| crystal | case | functional | remark | result |
|---|---|---|---|---|
| amorphous In2O3 network | reaction In-O + H2O → In-OH + H-O of one molecule with one In-O bond, at one 2.23 Å bond picked as typical, with the attacked In bonded to 6 O, and the leaving O to 4 In at angles of 101°, 103° and 114° to the bond | PBE0-D3(BJ) on r2SCAN+rVV10 geometries | the same calculation in r2SCAN+rVV10 missed its lab check on reaction energies; a learned potential made the glass; other bonds change too; the search is unsure in glasses with a metal; includes a lasting rearrangement of the glass | energy change on reaction, starting from the free gas and the gas-free glass (negative when favoured) 0.54 eV |
| CH3 + O → CH2 + OH reaction with all species adsorbed on Ru(10-11) | - | RPBE//rev-vdW-DF2 | not checked against measurements | reaction energy for separately adsorbed reactants and products 0.37 eV |
| hydrogenated amorphous silicon carbide (a-SiC:H, 42 at.% H, Si40C44H60 cell) | reaction Si-CH3 + HF → Si-F + CH4 of one molecule with one Si-CH3 bond, lowest found in a search over such bonds | r2SCAN+rVV10 | this method missed its lab check on reaction energies; the glass is a bond-switching model | ΔE_rxn (vs. free molecule + empty glass, by-product removed to the gas phase, negative = favourable) -1.87 eV |
| transfer of one oxygen atom from adsorbed IrO(acac) to the Ir(211) surface to leave adsorbed Ir(acac) | acac: acetylacetonate | RPBE//rev-vdW-DF2 | this method puts whole depositions too far uphill | reaction energy for separately adsorbed reactants and products -0.60 eV |
| CH3C(CH2)CH2 + O → CH3C(CH)CH2 + OH reaction with all species adsorbed on Mo(110) | - | rev-vdW-DF2 | not checked against measurements | reaction energy for separately adsorbed reactants and products 0.75 eV |
| a-SiO2 with an OH site density of 4.1 sites/nm² | reaction O-H* + IiPr → O* and (IiPr·H)* (IiPr = 1,3-diisopropylimidazol-2-ylidene), 1.45 nm² cell | rev-vdW-DF2//r2SCAN+rVV10 | not checked against measurements; one patch of a glass that a learned potential made; the reference surface relaxed to a lower form; the slab has a lower form | energy of the adsorbed products relative to the separated reactants -2.38 eV |
| H-transfer step from adsorbed CH2CHC(O)CHCHCHCH to the Ni(111) surface, CH2CHC(O)CHCHCHCH* → CH2CHC(O)CHCHCHC* + H* | - | rev-vdW-DF2 | not checked against measurements; close to its periodic image, so may depend on the cell's size | reaction energy for separately adsorbed reactants and products -0.05 eV |
| the reaction SiCl2* → SiCl* + Cl* on Si-terminated NbSi2(10-12) | - | optB88-vdW//rev-vdW-DF2 | not checked against measurements | reaction energy for separately adsorbed reactants and products -0.76 eV |
| a-Al2O3 with an OH site density of 7.2 sites/nm² | reaction [C4H12NSi]* + Mo(MeCp)(CO)2(NO) → [C4H12NSi]Mo(MeCp)(CO)(NO)* + CO (Mo(MeCp)(CO)2(NO) = dicarbonyl(methylcyclopentadienyl)(nitrosyl)molybdenum) at a full inhibitor layer of bis(dimethylamino)dimethylsilane (bound by SiMe2(NMe2)2 + H* → SiC4H12N* + C2H7N; 1.8 per nm²), less one molecule per cell,, 1.11 nm² cell | HSE06-D3(BJ)//r2SCAN+rVV10 | not checked against measurements; one patch of a glass that a learned potential made; the slab has a lower form | energy of the adsorbed products relative to the separated reactants 0.44 eV; overall energy change of reaction from isolated reactants to isolated products 0.67 eV |
| hydrogen-terminated Si(001)-2×1 surface with SB steps in the non-rebonded configuration | reaction H* + H* → H2(g) (recombinative desorption) at two neighbouring atoms of a step's edge (Ge-H and Ge-H), 4.73 nm² cell | RPBE//r2SCAN+rVV10 | not checked against measurements; a state with two lone dangling bonds may have a lower, spin-polarized form | ΔE_rxn (adsorbed products, before desorption) 1.54 eV |
| CH3CH(CH)NC(CH3)N + O → CH3CH(C)NC(CH3)N + OH reaction with all species adsorbed on Co(0001) | - | RPBE//rev-vdW-DF2 | not checked against measurements | reaction energy for separately adsorbed reactants and products -0.16 eV |
| the reaction NH2* + O* → NH* + OH* on Si-terminated Mo3Si(110) | - | r2SCAN+rVV10//rev-vdW-DF2 | not checked against measurements | reaction energy for separately adsorbed reactants and products 0.39 eV |